First-principles data

Calculations on C2/m β-Ga₂O₃ with 4.17% Mn-for-Ga substitution (1.6×10²¹ dopants per cm³) (periodic supercell, dopant charge state q = 0, site next to 6 O, undoped r2SCAN cell parameters, site point group m, SOC not included) with r²SCAN (remark: not checked against measurements; another form is close in energy, and other methods may prefer it) yield a band centre of the lowest spin-minority Mn d band within the conduction band, measured from the valence band maximum of 4.40 eV, a lower edge of the lowest minority-spin Mn d band in the conduction band relative to the VBM of 4.15 eV, a minority-spin lowest Mn d band top in the conduction band, referenced to the valence band maximum of 5.00 eV, an occupation of the lowest minority-spin Mn d level in the conduction band of 0.0 % and a percentage of the lowest minority-spin Mn d level in the conduction band residing on Mn of 83 %.